r2SCAN predicts that ordered TiGe₀.₅Si₁.₅ (C222₁, #20) has a V_zz at the Ge nucleus of -9.05 ×10²¹ V/m², a η_Q(Ge) of 0.23, an unsigned quadrupole coupling constant (QCC) of Ge of 42.9 MHz and a frequency of the uppermost Ge NQR line of 7.11 MHz.
r2SCAN gives rhombohedral BaBiO₃ a V_zz at the Ba nucleus of 5.87 ×10²¹ V/m², a η_Q(Ba) of 0.00, an unsigned quadrupole coupling constant (QCC) of Ba of 33.5 MHz, a frequency of the uppermost Ba NQR line of 16.7 MHz, a V_zz at the O nucleus of 10.8 ×10²¹ V/m² and a η_Q(O) of 0.05.
r²SCAN+rVV10 gives CdMg₂S₂Se (Cmc2₁, #36) a V_zz at the Mg nucleus of 0.36 ×10²¹ V/m², a η_Q(Mg) of 0.12, an unsigned quadrupole coupling constant (QCC) of Mg of 1.72 MHz, a frequency of the uppermost Mg NQR line of 0.514 MHz, a V_zz at the Cd nucleus of 1.78 ×10²¹ V/m² and a η_Q(Cd) of 0.88.
r²SCAN+U+rVV10 gives Cl₆CoZn₂ (C2/c, #15) a V_zz at the Zn nucleus of 2.20 ×10²¹ V/m², a η_Q(Zn) of 0.26, an unsigned quadrupole coupling constant (QCC) of Zn of 6.48 MHz, a frequency of the uppermost Zn NQR line of 1.92 MHz, a V_zz at the Co nucleus of 3.57 ×10²¹ V/m² and a η_Q(Co) of 0.30.